formula & system & method & remark & result \\
\hline
vacuum-separated ZrO$_{2}$ (110) slab containing 8 cation layers and constructed from the monoclinic structure (space group P21/c) & O-to-N exchange at 3:2, 1× per face per 39 Å² cell & one-shot HSE06 on r²SCAN+rVV10 orbitals and geometries & not checked against measurements; the k-mesh can miss a band edge & ionisation energy (mean of both faces) 5.63 eV; electron affinity (mean of both faces) 1.48 eV; calculated band gap (counting any surface states) 4.16 eV \\
substrate-free HfO$_{2}$ film with a thickness of 2 cation layers, cut parallel to the (001) plane of the polar Pca21 crystal & polar direction [001], 1×2 periodicity, 1 O²⁻ relocated per 52 Å² cell (negative face → positive face, by as-cleaved polarity) & r²SCAN+rVV10 & not checked against measurements; the film left that phase as it relaxed, and what it became depends on the search; the k-mesh can miss a band edge & ionisation energy (polarization's positive face) 8.19 eV; ionisation energy (polarization's negative face) 8.19 eV; electron affinity (polarization's positive face) 3.75 eV; electron affinity (polarization's negative face) 3.75 eV; calculated band gap (counting any surface states) 4.45 eV \\